{"compound": "α-cristobalite SiO2(101) with an F coverage of 4.9 nm⁻²", "system": "ligand transfer F* + BI3 → I* + BFI2, which hands I to a top Si atom (originally bonded to 3 O and 1 F), 1.63 nm² cell", "method": "HSE06-D3(BJ)//r²SCAN+rVV10", "remark": "not checked against measurements", "adsorption energy of the reactant in the initial state, negative when bound [eV]": -0.54, "energy of reaction between the separated reactants and the separated products [eV]": -0.13, "ΔE_rxn (separated reactants → adsorbed products, before desorption) [eV]": -0.60, "energy change on desorption of the gaseous product [eV]": 0.48}